Calculated properties

gaseous PbBr3, name: lead tribromide | binary-encounter-Bethe (BEB) theory on G0W0 levels//ωB97X-D3(BJ) (remark: not checked against measurements; too low, as an outer core shell is left out) | electron collisional ionisation rate coefficient in a Maxwellian plasma with kT_e = 2 eV: 6.5e-16 m³/s | electron collisional ionisation rate coefficient in a Maxwellian plasma with kT_e = 3 eV: 5.3e-15 m³/s | electron collisional ionisation rate coefficient in a Maxwellian plasma with kT_e = 5 eV: 3.2e-14 m³/s | electron collisional ionisation rate coefficient in a Maxwellian plasma with kT_e = 10 eV: 1.5e-13 m³/s
gaseous GeH(GeH3), name: (germyl)hydridogermanium | binary-encounter-Bethe (BEB) theory on G0W0 levels//ωB97X-D3(BJ) (remark: not checked against measurements) | electron collisional ionisation rate coefficient in a Maxwellian plasma with kT_e = 2 eV: 6.1e-16 m³/s | electron collisional ionisation rate coefficient in a Maxwellian plasma with kT_e = 3 eV: 4.1e-15 m³/s | electron collisional ionisation rate coefficient in a Maxwellian plasma with kT_e = 5 eV: 2.2e-14 m³/s | electron collisional ionisation rate coefficient in a Maxwellian plasma with kT_e = 10 eV: 9.2e-14 m³/s
gaseous WF(OH), name: fluoro(hydroxo)tungsten | binary-encounter-Bethe (BEB) theory on G0W0 levels//ωB97X-D3(BJ) (remark: not checked against measurements; a ground state's spin is unsure) | electron collisional ionisation rate coefficient in a Maxwellian plasma with kT_e = 2 eV: 8.5e-16 m³/s | electron collisional ionisation rate coefficient in a Maxwellian plasma with kT_e = 3 eV: 4.4e-15 m³/s | electron collisional ionisation rate coefficient in a Maxwellian plasma with kT_e = 5 eV: 2e-14 m³/s | electron collisional ionisation rate coefficient in a Maxwellian plasma with kT_e = 10 eV: 7.8e-14 m³/s
gaseous SiMe(NH2)2, name: diamido(methyl)silicon | binary-encounter-Bethe (BEB) theory on G0W0 levels//ωB97X-D3(BJ) (remark: not checked against measurements) | electron collisional ionisation rate coefficient in a Maxwellian plasma with kT_e = 2 eV: 7.3e-16 m³/s | electron collisional ionisation rate coefficient in a Maxwellian plasma with kT_e = 3 eV: 4.1e-15 m³/s | electron collisional ionisation rate coefficient in a Maxwellian plasma with kT_e = 5 eV: 2.1e-14 m³/s | electron collisional ionisation rate coefficient in a Maxwellian plasma with kT_e = 10 eV: 9.7e-14 m³/s
gaseous NbCl5(NHMe2), name: pentachloro(dimethylamine)niobium | binary-encounter-Bethe (BEB) theory on G0W0 levels//ωB97X-D3(BJ) (remark: not checked against measurements) | electron collisional ionisation rate coefficient in a Maxwellian plasma with kT_e = 2 eV: 6.1e-16 m³/s | electron collisional ionisation rate coefficient in a Maxwellian plasma with kT_e = 3 eV: 5.8e-15 m³/s | electron collisional ionisation rate coefficient in a Maxwellian plasma with kT_e = 5 eV: 4.1e-14 m³/s | electron collisional ionisation rate coefficient in a Maxwellian plasma with kT_e = 10 eV: 2.2e-13 m³/s
gaseous IrCp(NCMe), name: (acetonitrile)(cyclopentadienyl)iridium | binary-encounter-Bethe (BEB) theory on Hartree-Fock orbitals with an ωB97M-V threshold (remark: not checked against measurements) | electron collisional ionisation rate coefficient in a Maxwellian plasma with kT_e = 2 eV: 8.9e-16 m³/s | electron collisional ionisation rate coefficient in a Maxwellian plasma with kT_e = 3 eV: 5.8e-15 m³/s | electron collisional ionisation rate coefficient in a Maxwellian plasma with kT_e = 5 eV: 3.3e-14 m³/s | electron collisional ionisation rate coefficient in a Maxwellian plasma with kT_e = 10 eV: 1.6e-13 m³/s
gaseous TiCl3(NEt2), name: trichloro(diethylamido)titanium | binary-encounter-Bethe (BEB) theory on G0W0 levels//ωB97X-D3(BJ) (remark: not checked against measurements) | electron collisional ionisation rate coefficient in a Maxwellian plasma with kT_e = 2 eV: 5.1e-16 m³/s | electron collisional ionisation rate coefficient in a Maxwellian plasma with kT_e = 3 eV: 4.8e-15 m³/s | electron collisional ionisation rate coefficient in a Maxwellian plasma with kT_e = 5 eV: 3.4e-14 m³/s | electron collisional ionisation rate coefficient in a Maxwellian plasma with kT_e = 10 eV: 1.9e-13 m³/s
gaseous ZrMe(OMe), name: methoxo(methyl)zirconium | binary-encounter-Bethe (BEB) theory on G0W0 levels//ωB97X-D3(BJ) (remark: not checked against measurements; a ground state's spin is unsure) | electron collisional ionisation rate coefficient in a Maxwellian plasma with kT_e = 2 eV: 2e-15 m³/s | electron collisional ionisation rate coefficient in a Maxwellian plasma with kT_e = 3 eV: 8.8e-15 m³/s | electron collisional ionisation rate coefficient in a Maxwellian plasma with kT_e = 5 eV: 3.6e-14 m³/s | electron collisional ionisation rate coefficient in a Maxwellian plasma with kT_e = 10 eV: 1.3e-13 m³/s
gaseous ZnCl(hmds), name: (bis(trimethylsilyl)amido)chlorozinc | binary-encounter-Bethe (BEB) theory on G0W0 levels//ωB97X-D3(BJ) (remark: not checked against measurements) | electron collisional ionisation rate coefficient in a Maxwellian plasma with kT_e = 2 eV: 7e-16 m³/s | electron collisional ionisation rate coefficient in a Maxwellian plasma with kT_e = 3 eV: 6.2e-15 m³/s | electron collisional ionisation rate coefficient in a Maxwellian plasma with kT_e = 5 eV: 4.3e-14 m³/s | electron collisional ionisation rate coefficient in a Maxwellian plasma with kT_e = 10 eV: 2.3e-13 m³/s
gaseous Zr(NMe2), name: (dimethylamido)zirconium | binary-encounter-Bethe (BEB) theory on G0W0 levels//ωB97X-D3(BJ) (remark: not checked against measurements; a ground state's spin is unsure) | electron collisional ionisation rate coefficient in a Maxwellian plasma with kT_e = 2 eV: 4.2e-15 m³/s | electron collisional ionisation rate coefficient in a Maxwellian plasma with kT_e = 3 eV: 1.6e-14 m³/s | electron collisional ionisation rate coefficient in a Maxwellian plasma with kT_e = 5 eV: 5.4e-14 m³/s | electron collisional ionisation rate coefficient in a Maxwellian plasma with kT_e = 10 eV: 1.7e-13 m³/s
gaseous AuCl3, name: gold trichloride | binary-encounter-Bethe (BEB) theory on G0W0 levels//ωB97X-D3(BJ) (remark: not checked against measurements) | electron collisional ionisation rate coefficient in a Maxwellian plasma with kT_e = 2 eV: 2.8e-16 m³/s | electron collisional ionisation rate coefficient in a Maxwellian plasma with kT_e = 3 eV: 2.8e-15 m³/s | electron collisional ionisation rate coefficient in a Maxwellian plasma with kT_e = 5 eV: 2e-14 m³/s | electron collisional ionisation rate coefficient in a Maxwellian plasma with kT_e = 10 eV: 1.1e-13 m³/s
gaseous CaBr2, name: calcium dibromide | binary-encounter-Bethe (BEB) theory on G0W0 levels//ωB97X-D3(BJ) (remark: not checked against measurements) | electron collisional ionisation rate coefficient in a Maxwellian plasma with kT_e = 2 eV: 6.4e-16 m³/s | electron collisional ionisation rate coefficient in a Maxwellian plasma with kT_e = 3 eV: 4.8e-15 m³/s | electron collisional ionisation rate coefficient in a Maxwellian plasma with kT_e = 5 eV: 2.7e-14 m³/s | electron collisional ionisation rate coefficient in a Maxwellian plasma with kT_e = 10 eV: 1.2e-13 m³/s